DFT results

Co₃Ni₃Ge₂Si₄ [Pm], pressurized to 8 GPa by GGA-PBEsol (remark: doubtful: the average over energy may be far from the value at the Fermi level itself, and can even change the other way) -> D(E) averaged from about 0.4 eV below to about 0.4 eV above EF 0.518 states/eV per atom
LaLi3Al2 [P6/mmm] by HSE -> computed VBM–CBM gap 0.00 eV